Calculated properties

derived from G0W0 with the Bethe-Salpeter equation (from r2SCAN) gives LiAlS2 (I-42d) a computed optical bandgap mismatch relative to a target of 5.2 eV of 0.07 eV.